Simulation summary

According to BEEF-vdW, the Bi_Ti defect (site 5 of 6) in Magnéli phase O11Ti6 [P-1] (1 out of 12) (remark: doubtful: it includes the strain energy of another functional's geometry) has a substitution energy of 5.19 eV.